Calculated properties

[LDA] orthorhombic NiAgCu6 (Pmm2), +2% (010) biaxial strain: DOS within ~0.2 eV of EF = 0.391 states/eV per atom
[HSE06] Sn4SO7 (R3): calculated Eg (direct) = 1.653 eV, 50th-percentile optical transition energy = 8.199 eV
[HSE06] monoclinic ZnN6 (C2), pressure: 2 GPa: absorption edge at α = 10 μm⁻¹ = 5.034 eV, power reflection coefficient at 589 nm = 10.84 %, n at 589 nm = 1.982, k at 589 nm = 0.000, n at 193 nm = 2.827, k at 193 nm = 1.362
[r2SCAN] hexagonal CaNi3Si2 (P6/mmm): E_f = -0.59 eV atom⁻¹
[GW (G₀W₀@PBEsol)] monoclinic La2Si2O7 (C2/m): calculated band-gap energy = 6.87 eV
[PET-MAD-S 1.6 (machine-learned potential)] rhombohedral Cd5Hg2Te7 (R3m), ε_biax = +3% in the (0001) plane, all other strains zero: strain-induced change in total energy = 16.32 meV/atom, ⟨σ∥⟩ (tension positive) = 2.342 GPa
[rev-vdW-DF2] orthorhombic WS3 (Pbcn): electron band mass = 0.39 m_0
[HSE06] Ba3SrTaNbO9 (P3m1), +3% biaxial strain in the (0001) plane (remark: doubtful: two programs disagree under PBEsol): strain-induced change in total energy = 15.72 meV/atom